Calculated properties

1. EuAuGe [No. 44]: r2SCAN 5d orbital population per Eu atom (occupied states) 1.7, barycentre of the filled part of the Eu 5d band referenced to the Fermi energy -3.68 eV, 4f orbital population per Eu atom (occupied states) 6.8, barycentre of the filled part of the Eu 4f band referenced to the Fermi energy -0.43 eV, 5d orbital population per Au atom (occupied states) 9.6, barycentre of the filled part of the Au 5d band referenced to the Fermi energy -5.24 eV
2. Ba2SiTe2S2 [P21/m]: r²SCAN+rVV10 5p orbital population per Ba atom (occupied states) 6.0, band center ε_5p − E_VBM of occupied Ba states -12.77 eV, 3p orbital population per Si atom (occupied states) 2.4, 5s orbital population per Te atom (occupied states) 1.8, band center ε_5s − E_VBM of occupied Te states -10.23 eV, 5p orbital population per Te atom (occupied states) 4.9
3. La3SnO [Imm2]: r²SCAN+rVV10 5d orbital population per La atom (occupied states) 1.9, barycentre of the filled part of the La 5d band referenced to the Fermi energy -1.91 eV, 4f orbital population per La atom (occupied states) 0.2, barycentre of the filled part of the La 4f band referenced to the Fermi energy -2.05 eV, 5s orbital population per Sn atom (occupied states) 1.4, barycentre of the filled part of the Sn 5s band referenced to the Fermi energy -7.08 eV
4. CeIrAl [No. 62]: r2SCAN 5d orbital population per Ce atom (occupied states) 2.5, barycentre of the filled part of the Ce 5d band referenced to the Fermi energy -2.79 eV, 4f orbital population per Ce atom (occupied states) 1.1, barycentre of the filled part of the Ce 4f band referenced to the Fermi energy -0.90 eV, 5d orbital population per Ir atom (occupied states) 8.0, barycentre of the filled part of the Ir 5d band referenced to the Fermi energy -2.94 eV
5. YScSb2 [Pmmn]: r²SCAN+rVV10 4d orbital population per Y atom (occupied states) 2.0, 3d orbital population per Sc atom (occupied states) 1.7, barycentre of the filled part of the Sc 3d band referenced to the Fermi energy -2.09 eV, 5s orbital population per Sb atom (occupied states) 1.6, barycentre of the filled part of the Sb 5s band referenced to the Fermi energy -9.23 eV, 5p orbital population per Sb atom (occupied states) 4.0
6. Hf2TiFe2Pd2As4 [No. 6]: r2SCAN 4d orbital population per Pd atom (occupied states) 9.2, barycentre of the filled part of the Pd 4d band referenced to the Fermi energy -3.82 eV, 4s orbital population per As atom (occupied states) 1.6, barycentre of the filled part of the As 4s band referenced to the Fermi energy -12.12 eV, 4p orbital population per As atom (occupied states) 3.8, barycentre of the filled part of the As 4p band referenced to the Fermi energy -4.25 eV
7. ZrWIr6 [P-6m2]: r2SCAN 4d orbital population per Zr atom (occupied states) 3.1, barycentre of the filled part of the Zr 4d band referenced to the Fermi energy -3.36 eV, 5d orbital population per W atom (occupied states) 4.8, barycentre of the filled part of the W 5d band referenced to the Fermi energy -3.58 eV, 5d orbital population per Ir atom (occupied states) 7.8, barycentre of the filled part of the Ir 5d band referenced to the Fermi energy -3.59 eV
8. PuReB2 [No. 62]: r2SCAN 2p orbital population per B atom (occupied states) 2.3, barycentre of the filled part of the B 2p band referenced to the Fermi energy -4.20 eV
9. Ag2In2TeSe3 [No. 5]: r²SCAN+rVV10 4d orbital population per Ag atom (occupied states) 9.9, band center ε_4d − E_VBM of occupied Ag states -3.41 eV, 5s orbital population per In atom (occupied states) 1.1, band center ε_5s − E_VBM of occupied In states -6.27 eV, 5p orbital population per In atom (occupied states) 1.6, 5s orbital population per Te atom (occupied states) 1.7
10. Na5PS4F2 [No. 38]: r2SCAN 3p orbital population per P atom (occupied states) 1.7, band center ε_3p − E_VBM of occupied P states -4.65 eV, 3p orbital population per S atom (occupied states) 4.8, band center ε_3p − E_VBM of occupied S states -1.88 eV, 2p orbital population per F atom (occupied states) 5.8, band center ε_2p − E_VBM of occupied F states -3.96 eV
11. Ag4AuZn3 [No. 25]: r2SCAN 4d orbital population per Ag atom (occupied states) 9.9, barycentre of the filled part of the Ag 4d band referenced to the Fermi energy -5.05 eV, 5d orbital population per Au atom (occupied states) 9.8, barycentre of the filled part of the Au 5d band referenced to the Fermi energy -4.68 eV, 3d orbital population per Zn atom (occupied states) 10, barycentre of the filled part of the Zn 3d band referenced to the Fermi energy -7.76 eV
12. Li2NpSnBr8 [No. 2]: r²SCAN+U 4p orbital population per Br atom (occupied states) 5.4, band center ε_4p − E_VBM of occupied Br states -2.17 eV
13. Sc6As3TeSe2 [No. 12]: r2SCAN 3d orbital population per Sc atom (occupied states) 1.9, barycentre of the filled part of the Sc 3d band referenced to the Fermi energy -3.15 eV, 4s orbital population per As atom (occupied states) 1.6, barycentre of the filled part of the As 4s band referenced to the Fermi energy -11.64 eV, 4p orbital population per As atom (occupied states) 4.1, barycentre of the filled part of the As 4p band referenced to the Fermi energy -3.52 eV
14. Ba6Au2NS [No. 14]: r²SCAN+rVV10 3p orbital population per S atom (occupied states) 5.3, barycentre of the filled part of the S 3p band referenced to the Fermi energy -3.40 eV
15. HfZr4N6 [No. 63]: r2SCAN 5d orbital population per Hf atom (occupied states) 2.0, barycentre of the filled part of the Hf 5d band referenced to the Fermi energy -4.74 eV, 4d orbital population per Zr atom (occupied states) 2.2, barycentre of the filled part of the Zr 4d band referenced to the Fermi energy -4.60 eV, 2p orbital population per N atom (occupied states) 4.2, barycentre of the filled part of the N 2p band referenced to the Fermi energy -4.58 eV
16. Hf6IrGa2 [No. 189]: r2SCAN 4p orbital population per Ga atom (occupied states) 2.5, barycentre of the filled part of the Ga 4p band referenced to the Fermi energy -2.33 eV
17. ScGaO3 [No. 185]: r2SCAN 3d orbital population per Sc atom (occupied states) 1.1, band center ε_3d − E_VBM of occupied Sc states -2.15 eV, 4s orbital population per Ga atom (occupied states) 0.5, band center ε_4s − E_VBM of occupied Ga states -5.65 eV, 4p orbital population per Ga atom (occupied states) 0.7, band center ε_4p − E_VBM of occupied Ga states -3.57 eV
18. FePd2Pt5 [No. 139]: r2SCAN 3d orbital population per Fe atom (occupied states) 6.3, barycentre of the filled part of the Fe 3d band referenced to the Fermi energy -4.16 eV, 4d orbital population per Pd atom (occupied states) 9.3, barycentre of the filled part of the Pd 4d band referenced to the Fermi energy -2.70 eV, 5d orbital population per Pt atom (occupied states) 9.0, barycentre of the filled part of the Pt 5d band referenced to the Fermi energy -3.50 eV
19. ScNiRu2C [No. 123]: r2SCAN 3d orbital population per Sc atom (occupied states) 1.8, barycentre of the filled part of the Sc 3d band referenced to the Fermi energy -2.51 eV, 3d orbital population per Ni atom (occupied states) 8.7, barycentre of the filled part of the Ni 3d band referenced to the Fermi energy -2.45 eV, 4d orbital population per Ru atom (occupied states) 7.2, barycentre of the filled part of the Ru 4d band referenced to the Fermi energy -2.64 eV
20. β′-AgZn [Pm-3m]: r2SCAN 4d orbital population per Ag atom (occupied states) 9.9, barycentre of the filled part of the Ag 4d band referenced to the Fermi energy -5.42 eV, 3d orbital population per Zn atom (occupied states) 10, barycentre of the filled part of the Zn 3d band referenced to the Fermi energy -7.85 eV
21. TaFeNiIr [No. 47]: r2SCAN 5d orbital population per Ta atom (occupied states) 4.0, barycentre of the filled part of the Ta 5d band referenced to the Fermi energy -3.63 eV, 3d orbital population per Fe atom (occupied states) 6.7, barycentre of the filled part of the Fe 3d band referenced to the Fermi energy -2.73 eV, 3d orbital population per Ni atom (occupied states) 8.8, barycentre of the filled part of the Ni 3d band referenced to the Fermi energy -2.34 eV
22. CuNb2Se4 [No. 156]: r²SCAN+rVV10 3d orbital population per Cu atom (occupied states) 9.7, barycentre of the filled part of the Cu 3d band referenced to the Fermi energy -2.72 eV, 4d orbital population per Nb atom (occupied states) 4.2, barycentre of the filled part of the Nb 4d band referenced to the Fermi energy -2.61 eV, 4p orbital population per Se atom (occupied states) 4.4, barycentre of the filled part of the Se 4p band referenced to the Fermi energy -3.52 eV
23. CsRbAuH3 [No. 194]: r2SCAN 5p orbital population per Cs atom (occupied states) 6.0, band center ε_5p − E_VBM of occupied Cs states -8.61 eV, 4p orbital population per Rb atom (occupied states) 6.0, band center ε_4p − E_VBM of occupied Rb states -11.49 eV, 5d orbital population per Au atom (occupied states) 9.8, band center ε_5d − E_VBM of occupied Au states -3.18 eV
24. boralsilite (Al16Si2B6O37): r2SCAN 2p orbital population per O atom (occupied states) 5.1, band center ε_2p − E_VBM of occupied O states -3.65 eV
25. Bi5Se5S2 [No. 12]: r²SCAN+rVV10 6s orbital population per Bi atom (occupied states) 2.0, barycentre of the filled part of the Bi 6s band referenced to the Fermi energy -11.49 eV, 6p orbital population per Bi atom (occupied states) 2.3, 4p orbital population per Se atom (occupied states) 4.6, barycentre of the filled part of the Se 4p band referenced to the Fermi energy -3.47 eV, 3p orbital population per S atom (occupied states) 4.6
26. NbPd2Pt [No. 59]: r2SCAN 4d orbital population per Nb atom (occupied states) 4.0, barycentre of the filled part of the Nb 4d band referenced to the Fermi energy -3.12 eV, 4d orbital population per Pd atom (occupied states) 9.2, barycentre of the filled part of the Pd 4d band referenced to the Fermi energy -3.36 eV, 5d orbital population per Pt atom (occupied states) 8.9, barycentre of the filled part of the Pt 5d band referenced to the Fermi energy -3.79 eV
27. CaRuSn [No. 129]: r2SCAN 4d orbital population per Ru atom (occupied states) 7.8, barycentre of the filled part of the Ru 4d band referenced to the Fermi energy -1.65 eV, 5s orbital population per Sn atom (occupied states) 1.5, barycentre of the filled part of the Sn 5s band referenced to the Fermi energy -7.56 eV, 5p orbital population per Sn atom (occupied states) 3.1, barycentre of the filled part of the Sn 5p band referenced to the Fermi energy -2.53 eV
28. Lu2Ni17 [No. 194]: r2SCAN 5d orbital population per Lu atom (occupied states) 2.3, barycentre of the filled part of the Lu 5d band referenced to the Fermi energy -3.05 eV, 4f orbital population per Lu atom (occupied states) 14, barycentre of the filled part of the Lu 4f band referenced to the Fermi energy -4.55 eV, 3d orbital population per Ni atom (occupied states) 8.8, barycentre of the filled part of the Ni 3d band referenced to the Fermi energy -2.21 eV
29. Y(SeO4)Cl [No. 12]: r2SCAN 2p orbital population per O atom (occupied states) 4.9, band center ε_2p − E_VBM of occupied O states -3.46 eV
30. CeMo2SbO9 [No. 15]: r²SCAN+U 5d orbital population per Ce atom (occupied states) 1.0, band center ε_5d − E_VBM of occupied Ce states -5.61 eV, 4f orbital population per Ce atom (occupied states) 1.2, band center ε_4f − E_VBM of occupied Ce states -0.38 eV, 4d orbital population per Mo atom (occupied states) 3.4, band center ε_4d − E_VBM of occupied Mo states -6.43 eV
31. Y2RhIr3Si4 [No. 115]: r2SCAN 3p orbital population per Si atom (occupied states) 2.8, barycentre of the filled part of the Si 3p band referenced to the Fermi energy -4.21 eV
32. C16H10F2N2 [No. 14]: r²SCAN+rVV10 2p orbital population per F atom (occupied states) 5.3, band center ε_2p − E_VBM of occupied F states -6.12 eV